{"formula": "Cu vacancy on the Al/Cu-terminated (201̄) surface of C2/m CuAl", "case": "surface atoms displaced to the most stable 1×1 structure found, β = 125° setting", "xc": "DFT-PBEsol", "remark": "the same calculation in r2SCAN missed its lab check on pure metals' adatoms; this form of the face wouldn't be stable in equilibrium", "migration barrier (along [0-10]) [eV]": 0.81}
{"formula": "BH on the (110) surface of molybdenum", "xc": "rev-vdW-DF2", "shortest bond from adsorbate B to surface Mo [Å]": 2.10, "shortest bond from adsorbate H to surface Mo [Å]": 2.08, "B-H bond length within the adsorbate [Å]": 1.26}
{"formula": "clean Ru(0001)", "case": "MoO2Cl2 adsorbed on a full inhibitor layer of bis(dimethylamino)dimethylsilane (bound by SiMe2(NMe2)2 → SiC6H17N2* + ½ H2; 1.9 per nm²), surface cell area 1.57 nm², p = 10 Pa", "xc": "transition-state theory on r2SCAN+rVV10", "remark": "not checked against measurements; it binds more strongly between the inhibitors; the adsorbed precursor is ionized, so this holds only at about one per cell; with estimated vibrations", "log10 of the equilibrium fractional coverage by the intact molecule, ignoring reactions (400 °C)": -5.0}
{"formula": "ZnCl2 adsorbed on amorphous InGaZnO4 with 6.9 OH per nm²", "case": "coverage 0.86 per nm², intact", "xc": "r2SCAN+rVV10", "remark": "one small patch, and a learned potential made the glass; the surface is metastable, as it has a lower form; a bond of the surface opens", "shortest bond from adsorbate Cl to surface Zn [Å]": 2.38, "shortest bond from adsorbate Zn to surface O [Å]": 1.93, "shortest hydrogen bond (O-H···Cl, from the surface's H to the acceptor) [Å]": 2.11, "largest change in Zn-Cl bond length on adsorption [Å]": 0.218}
{"formula": "amorphous mixed oxide of indium, gallium and zinc in the atomic proportions 4:1:1", "case": "H atom (neighbours In at 1.83 Å (which has 4 O), Zn at 2.11 Å (4 O); nearest O at 2.58 and 2.59 Å) at interstitial H (charge -1; as H on metal; nearest metals In at 1.8 Å, Zn at 2.1 Å, In at 2.6 Å, Zn at 2.8 Å and In at 3.0 Å)", "xc": "DFT-r2SCAN", "remark": "such values missed their lab check, which had only other elements; a learned potential made the glass; usually not the lowest form at this charge", "quadrupole coupling C_Q of ²H [MHz]": 0.050, "field-gradient asymmetry η": 0.14}
{"formula": "amorphous In-Ga oxide (In:Ga = 1:1)", "case": "O atom (neighbours In at 2.18 Å (which has 6 O), In at 2.21 Å (6 O), In at 2.28 Å (7 O), In at 2.30 Å (6 O)), defect-free, quenched sample 4, 1 eV broadening, energy scale calibrated to ZnO's measured peak", "xc": "r2SCAN with a full core hole", "remark": "not checked against measurements; a learned potential made the glass", "peak cross-section of the O K-edge absorption (1st of 3 peaks) [Mb]": 1.18, "peak cross-section of the O K-edge absorption (2nd of 3 peaks) [Mb]": 0.98, "peak cross-section of the O K-edge absorption (3rd of 3 peaks) [Mb]": 0.36}
{"formula": "fluorinated m-HfO₂(1̄11), F areal density 18.3 × 10¹⁴ cm⁻²", "case": "ligand transfer F* + SiCl2(CH3)2 → Cl* + SiFCl(CH3)2, which hands Cl to a top Hf atom (originally bonded to 5 F and 3 O), 1.31 nm² supercell", "xc": "transition-state theory on rev-vdW-DF2//r2SCAN+rVV10", "remark": "r2SCAN+rVV10 missed its lab check on barriers; a lower path may exist; the starting site has a lower form; the surface is metastable, as it has a lower form", "log10 of the rate of crossing the barrier in s⁻¹ (from the gas at 1 Torr, per free site, 150 °C)": -11.9, "log10 of the rate of crossing the barrier in s⁻¹ (from the gas at 1 Torr, per free site, 250 °C)": -9.6, "log10 of the rate of crossing the barrier in s⁻¹ (from the gas at 1 Torr, per free site, 350 °C)": -8.0, "log10 of the rate constant of crossing the barrier in s⁻¹ (from the adsorbed state, 150 °C)": -4.7, "log10 of the rate constant of crossing the barrier in s⁻¹ (from the adsorbed state, 250 °C)": -1.6, "log10 of the rate constant of crossing the barrier in s⁻¹ (from the adsorbed state, 350 °C)": 0.6}
{"formula": "anatase TiO2 with 2 Sb for Ti and 2 N for O in 8 formula units", "case": "lowest arrangement found, stress-free", "xc": "DFT-PBEsol", "remark": "the same calculation in r2SCAN+rVV10 missed its lab check; these methods wrongly put other TiO2 phases below rutile", "energy relative to the rutile phase [meV per formula unit]": -6.8}
{"formula": "gas-phase reaction S(OEt)2 → S(OH)(OEt) + C2H4", "xc": "CCSD(T)//PBE0-D3(BJ)", "remark": "not checked against measurements", "reaction enthalpy at 298 K [kJ/mol]": 68.1}
{"formula": "clean TiN (100) facet", "case": "reaction [C2H3O2]* + MoOCl4 → Cl* + [C2H3O2]MoOCl3* at a full inhibitor layer of acetic acid (bound by AcOH → C2H3O2* + ½ H2; 5.6 per nm²), surface cell area 1.78 nm²", "xc": "rev-vdW-DF2//r2SCAN+rVV10", "remark": "not checked against measurements; an unconfirmed saddle; the adsorbed precursor is ionized, so this holds only at about one per cell", "activation barrier (from the adsorbed state) [eV]": 2.32}
{"formula": "near-interface N dangling bond back-bonded to two Si for Si₃N₄ on Si(001)", "case": "at a depth of 0.4 Å in amorphous Si₃N₄ from interface 1", "xc": "TASK", "remark": "one site in one model; shallow levels aren't counted; the defect moves or rebonds away from this site", "stable charge with the Fermi level at the VBM of Si [e]": 1, "stable charge with the Fermi level at the CBM of Si [e]": -1}
{"formula": "amorphous mixed oxide of indium, gallium and zinc in the atomic proportions 2:1:2", "case": "Zn atom (bonded to 4 O; 3.27 Å from the defect) at an O vacancy holding one H (charge -1; as H on metal; the missing O was bonded to 1 In, 1 Ga and 1 Zn; nearest metals Ga at 1.8 Å, Zn at 2.0 Å, In at 2.5 Å, Zn at 3.0 Å and Zn at 3.3 Å)", "xc": "HSE06 on r2SCAN geometries", "remark": "such values missed their lab check; a learned potential made the glass; it may ionize in a larger cell; metals trap two of the electrons, and in HSE06 such forms are almost never as stable as charge +1; includes a lasting rearrangement of the glass", "quadrupole coupling C_Q of ⁶⁷Zn [MHz]": 12.9}